Computed values

r2SCAN run on HfScS3 in P-6c2, hexagonal finished: ⟨q_Bader⟩(Sc) = 1.75 e, ⟨q_Bader⟩(Hf) = 2.04 e, ⟨q_Bader⟩(S) = -1.26 e
r2SCAN run on LiGeTaO5 in C2/c finished: ⟨q_Bader⟩(Li) = 0.91 e, ⟨q_Bader⟩(Ge) = 2.51 e, ⟨q_Bader⟩(Ta) = 3.11 e, ⟨q_Bader⟩(O) = -1.31 e
r2SCAN run on In3PtPd12 in P4/mmm, tetragonal finished: ⟨q_Bader⟩(Pd) = -0.19 e, ⟨q_Bader⟩(Pt) = -0.24 e, ⟨q_Bader⟩(In) = 0.86 e
r2SCAN run on Fe4TiP2 in P4_2/mnm, tetragonal finished: ⟨q_Bader⟩(Ti) = 1.50 e, ⟨q_Bader⟩(Fe) = 0.23 e, ⟨q_Bader⟩(P) = -1.21 e
r2SCAN run on In2Ag2Pd2ZrHf in P-4m2, tetragonal finished: ⟨q_Bader⟩(Hf) = 1.66 e, ⟨q_Bader⟩(Zr) = 1.60 e, ⟨q_Bader⟩(Pd) = -1.14 e, ⟨q_Bader⟩(Ag) = -0.67 e, ⟨q_Bader⟩(In) = 0.18 e
r2SCAN run on GaPd9Sb2 in P4/mmm, tetragonal finished: ⟨q_Bader⟩(Pd) = -0.22 e, ⟨q_Bader⟩(Ga) = 0.65 e, ⟨q_Bader⟩(Sb) = 0.67 e
r2SCAN+U+rVV10 run on MnBiRbI6 in P312, trigonal finished: ⟨q_Bader⟩(Rb) = 0.83 e, ⟨q_Bader⟩(Bi) = 1.22 e, ⟨q_Bader⟩(Mn) = 1.23 e, ⟨q_Bader⟩(I) = -0.55 e
r2SCAN run on Al2PdHf in Cmcm, orthorhombic finished: ⟨q_Bader⟩(Hf) = 1.42 e, ⟨q_Bader⟩(Pd) = -3.18 e, ⟨q_Bader⟩(Al) = 0.88 e
r2SCAN run on Ni2Lu7Te2 in Imm2, orthorhombic finished: ⟨q_Bader⟩(Lu) = 1.18 e, ⟨q_Bader⟩(Ni) = -2.52 e, ⟨q_Bader⟩(Te) = -1.60 e
r2SCAN+rVV10 run on NbCs2I5Br in I4mm, tetragonal finished: ⟨q_Bader⟩(Cs) = 0.84 e, ⟨q_Bader⟩(Nb) = 1.73 e, ⟨q_Bader⟩(I) = -0.57 e, ⟨q_Bader⟩(Br) = -0.58 e
r2SCAN run on Rh3TaTi4 in P4/mmm, tetragonal finished: ⟨q_Bader⟩(Ti) = 1.31 e, ⟨q_Bader⟩(Ta) = -0.79 e, ⟨q_Bader⟩(Rh) = -1.48 e
r2SCAN+rVV10 run on PaAuBr6 in P-1, triclinic finished: ⟨q_Bader⟩(Au) = 0.22 e, ⟨q_Bader⟩(Pa) = 2.41 e, ⟨q_Bader⟩(Br) = -0.44 e